Computed values

a bilayer of GaSe-type Ga2SeTe (Te-Ga-Ga-Se from the bottom) on SnSe2 with its upper layer shifted 7/12 of the cell's long diagonal from AbC CbbC stacking (A/B/C positions listed from the lowest plane, anions capitalized, commensurate cell from straining to a common lattice, AbC AccA is at 1/3) was studied in r²SCAN+rVV10 (remark: not checked against measurements; rough, as the gap is nearly or fully closed), where its energy relative to AbC AccA stacking equals 21.16 meV per unit cell, its vertical separation between the closest atomic planes of neighboring layers equals 3.453 Å and its electrostatic potential of the top vacuum region relative to the bottom one equals -123.1 mV.

Within rev-vdW-DF2, a bilayer of GaSe-type GaInS2 (S-Ga-In-S from the bottom) on SnS2 in AbC BaaB stacking (site letters run upward, cations lowercase and anions uppercase, layers constrained to equal in-plane lattice constants) (remark: not checked against measurements) is found to have an energy relative to AbC AccA stacking of 2.41 meV per unit cell, a vertical separation between the closest atomic planes of neighboring layers of 3.012 Å, an electrostatic potential of the top vacuum region relative to the bottom one of -344.8 mV, a wavenumber of the rigid-layer shear mode of 17.2 cm^-1 and an ω_LBM (rigid layers) of 29.6 cm^-1.

Within LDA, a bilayer of GaSe-type GaInS2 (S-Ga-In-S from the bottom) on SnSe2 midway between AbC AccA and AbC BaaB stacking (site letters run upward, cations lowercase and anions uppercase, layers constrained to equal in-plane lattice constants) (remark: not checked against measurements) is found to have an energy relative to AbC AccA stacking of 16.14 meV per unit cell, a vertical separation between the closest atomic planes of neighboring layers of 3.081 Å and an electrostatic potential of the top vacuum region relative to the bottom one of -297.8 mV.